Calculations on orthorhombic Rb₂WBr₅Cl (Fmm2) with r2SCAN+U+rVV10 yield a VB1–VB2 splitting in the spin channel of the VBM of 0.00 eV.